Simulation summary

amorphous SiO2 with 4.1 OH per nm², reaction O-[C5H13O2Si]* + Hf(NMe2)4 → O-Hf(NMe2)3* + [C5H13O2Si]NMe2 (Hf(NMe2)4 = tetrakis(dimethylamido)hafnium) at a full inhibitor layer of trimethoxy(propyl)silane (bound by Si(nPr)(OMe)3 + H* → SiC5H13O2* + CH4O; 2.8 per nm²), less one molecule per cell,, 1.45 nm² cell, gas at 10 Pa
functional: transition-state theory on optB88-vdW//r²SCAN+rVV10
remark: not checked against measurements; an unconfirmed saddle; one patch of a glass that a learned potential made; the slab has a lower form; with estimated vibrations
log10 k_fwd (k_fwd in s⁻¹, adsorbed reactant) at 250 °C: -10.3